formula; case; theory; remark; result
the reaction Si2* → 2 Si* on Si-terminated MnP-type RhSi(011) (axes b < a < c); -; RPBE//rev-vdW-DF2; -; forward barrier Ea,fwd, referenced to the adsorbed reactant 0.07 eV
reaction CH₃C(CH)OH* → CH₃C(C)OH* + H* on Ru/Si-terminated CsCl-type RuSi(110); -; rev-vdW-DF2; this method missed its lab check; forward barrier Ea,fwd, referenced to the adsorbed reactant 0.20 eV
Si(CH₃)₃(OC(CH₃)(CHC(CH₃)(O)))* → acac* + Si(CH₃)₃* on Mo(110); acac: acetylacetonate; r²SCAN+rVV10//rev-vdW-DF2; "the same calculation in rev-vdW-DF2 missed its lab check; it probably has a faster way to split"; "forward barrier Ea,fwd, referenced to the adsorbed reactant 0.69 eV; transition-state energy relative to the gas-phase reactant -3.07 eV"
reaction RuO(EtCp)* → Ru(EtCp)* + O* on Ru(0001); -; RPBE//rev-vdW-DF2; -; forward barrier Ea,fwd, referenced to the adsorbed reactant 0.11 eV
the reaction Ir(cyclo[CCH2CH2CHCHCH2CH2CH])* → Ir* + cyclo[CCH2CH2CHCHCH2CH2CH]* on Ir(111) precovered with 3.9 O per nm²; 1.03 nm² cell; rev-vdW-DF2; "this method missed its lab check on clean surfaces' barriers; the saddle has no imaginary mode on a rigid slab; the layer rearranges into a higher form than its reference, and a lower one may exist; the barrier may be too low, as DFT didn't follow the whole path; DFT didn't follow the whole path"; "forward barrier Ea,fwd, referenced to the adsorbed reactant 2.03 eV; activation energy of the reverse reaction from the separately adsorbed products 1.38 eV; ΔΔE_TS (covered − clean, each vs. gas phase) 0.47 eV"
MoO(OH)Br₂(ad) → MoO₂Br₂(ad) + H(ad) on β-Mo₂N(001) (Mo/N-terminated); -; optB88-vdW//rev-vdW-DF2; the same calculation in rev-vdW-DF2 missed its lab check; forward barrier Ea,fwd, referenced to the adsorbed reactant 0.95 eV
the reaction CH2CHCH2* → CH2CHCH* + H* on Al/Ir-terminated IrAl(110); -; rev-vdW-DF2; this method missed its lab check; forward barrier Ea,fwd, referenced to the adsorbed reactant 0.90 eV
CH₃C(N)NCH₂O(ads) → CH₃C(N)NCHO(ads) + H(ads) on the Cu(111) surface; -; optB88-vdW//rev-vdW-DF2; the same calculation in rev-vdW-DF2 missed its lab check; forward barrier Ea,fwd, referenced to the adsorbed reactant 0.79 eV
BH₂(ads) → BH(ads) + H(ads) on the Rh(111) surface; -; RPBE//rev-vdW-DF2; -; forward barrier Ea,fwd, referenced to the adsorbed reactant 0.03 eV
splitting of adsorbed SiBr₂Cl₂ into adsorbed SiBrCl₂ and one bromine adatom on the silicon-terminated (210) face of TiSi (axis lengths b < c < a); -; r²SCAN+rVV10//rev-vdW-DF2; "the same calculation in rev-vdW-DF2 missed its lab check; the saddle is mainly another motion than the bond's breaking"; "forward barrier Ea,fwd, referenced to the adsorbed reactant 0.21 eV; transition-state energy relative to the gas-phase reactant -0.50 eV"
the reaction Al(CH3)3* → Al(CH3)2* + CH3* on Al/Ni-terminated NiAl(110) precovered with 3.2 CH2CHCH2 per nm²; 0.94 nm² cell; r²SCAN+rVV10//rev-vdW-DF2; "the same calculation in rev-vdW-DF2 missed its lab check on clean surfaces' barriers; the saddle has no imaginary mode on a rigid slab"; "forward barrier Ea,fwd, referenced to the adsorbed reactant 0.25 eV; transition-state energy relative to the gas-phase reactant -0.57 eV"
reaction Hf(N(CH3)2)2(NH3)* → Hf(N(CH3)2)(NH3)* + N(CH3)2* on Hf/N-terminated HfN(100); -; optB88-vdW//rev-vdW-DF2; "the same calculation in rev-vdW-DF2 missed its lab check; the program warned about an electronic state"; forward barrier Ea,fwd, referenced to the adsorbed reactant 1.39 eV
dissociation of adsorbed Al(CH₃)₂ClI into adsorbed Al(CH₃)₂I and Cl on the Al/Sc-terminated Al₃Sc(111) surface; -; r²SCAN+rVV10//rev-vdW-DF2; the same calculation in rev-vdW-DF2 missed its lab check; forward barrier Ea,fwd, referenced to the adsorbed reactant 0.34 eV
reaction NiCp(NO)* → Ni(cyclo[CCHCHCHCH])(NO)* + H* on Si-terminated NiSi2(111); -; r²SCAN+rVV10//rev-vdW-DF2; "the same calculation in rev-vdW-DF2 missed its lab check; the barrier may be too low, as DFT didn't follow the whole path"; "forward barrier Ea,fwd, referenced to the adsorbed reactant 1.39 eV; transition-state energy relative to the gas-phase reactant -0.44 eV"
H atom transfer from adsorbed CH₃ to the Si-terminated NbSi₂(10-12) surface, leaving CH₂*; -; RPBE//rev-vdW-DF2; the barrier may be too low, as DFT didn't follow the whole path; forward barrier Ea,fwd, referenced to the adsorbed reactant 0.93 eV
reaction SiHBr2* → SiHBr* + Br* on Si-terminated ZrSi2(021) (axes c < a < b); -; rev-vdW-DF2; this method missed its lab check; forward barrier Ea,fwd, referenced to the adsorbed reactant 0.46 eV
reaction CoCp2* → Co(cyclo[CCHCHCHCH])(Cp)* + H* on Co/Si-terminated CoSi(100); -; RPBE//rev-vdW-DF2; -; "forward barrier Ea,fwd, referenced to the adsorbed reactant 0.39 eV; transition-state energy relative to the gas-phase reactant 0.10 eV"
N atom transfer from adsorbed CH₃C(CH₂)(CH₃)N to the Si-terminated Mo₃Si(110) surface, leaving CH₃C(CH₂)CH₃*; -; rev-vdW-DF2; this method missed its lab check; forward barrier Ea,fwd, referenced to the adsorbed reactant 1.09 eV
bond cleavage in SiH₂Cl₂* yielding SiH₂Cl* and Cl* on the Ni/Si-terminated (111) facet of NiSi decorated with Si adatoms at 2.6 nm⁻²; supercell area of 1.16 nm²; optB88-vdW//rev-vdW-DF2; the same calculation in rev-vdW-DF2 missed its lab check on clean surfaces' barriers; "forward barrier Ea,fwd, referenced to the adsorbed reactant 1.01 eV; activation energy of the reverse reaction from the separately adsorbed products 1.69 eV; transition-state energy relative to the gas-phase reactant 0.52 eV"
the reaction Al(C2H5)Cl* → Al(C2H5)* + Cl* on Al/Co-terminated CoAl(110); -; RPBE//rev-vdW-DF2; -; forward barrier Ea,fwd, referenced to the adsorbed reactant 0.15 eV
the reaction Cu(cod)* → Cu(cyclo[CH2CH2CHCHCH2CHCHCH])* + H* on Al-terminated θ-CuAl2(001); cod: 1,5-cyclooctadiene; RPBE//rev-vdW-DF2; the barrier may be too low, as DFT didn't follow the whole path; forward barrier Ea,fwd, referenced to the adsorbed reactant 1.15 eV
H atom transfer from adsorbed CH₃C(O)CHCC to the Si-terminated CoSi₂(111) surface, leaving CH₂C(O)CHCC*; -; RPBE//rev-vdW-DF2; the surface itself rearranges; forward barrier Ea,fwd, referenced to the adsorbed reactant 1.74 eV
WO(OH)Cl₂(ads) → WO₂Cl₂(ads) + H(ads) on the W(110) surface; -; optB88-vdW//rev-vdW-DF2; the same calculation in rev-vdW-DF2 missed its lab check; forward barrier Ea,fwd, referenced to the adsorbed reactant 0.65 eV
HCHO* → CH₂* + O* on the Mo/Si-terminated (110) surface of tetragonal MoSi₂; -; optB88-vdW//rev-vdW-DF2; the same calculation in rev-vdW-DF2 missed its lab check; "forward barrier Ea,fwd, referenced to the adsorbed reactant 0.75 eV; transition-state energy relative to the gas-phase reactant -1.15 eV"